DFT results

| Crystal | Symmetry | Theory | Remark | Net moment [μB/atom] |
|---|---|---|---|---|
| Ba3Nb4O12 | I4/mmm | r²SCAN | - | 0.0 |
| CaO2 | I4/mmm | r²SCAN | - | 0.0 |
| La2Co15Ni2 | R-3m | r²SCAN | - | 1.4 |
| Sr3Ge4O7Se4 | Cm | r²SCAN | - | 0.0 |
| Mg2ZrC2 | P-3m1 | r²SCAN | - | 0.0 |
| SiHBr3 | P63 | r²SCAN+D4 | - | 0.0 |
| K2AuBr4 | P2/m | r²SCAN+rVV10 | - | 0.0 |
| LaSbAs | C2/m | r²SCAN+rVV10 | - | 0.0 |
| Ba4Cu2ZnMoO10 | Fmm2 | r²SCAN | the magnetic order is undecided | 0.0 |
| NdMn6GaGe5 | Amm2 | r²SCAN | 4f moments left out | 0.0 |
| PbTaS3 | Pma2 | r²SCAN+rVV10 | the magnetic order is undecided | 0.0 |
| GdScSi2 | Pmmn | GGA-PBE | - | 0.0 |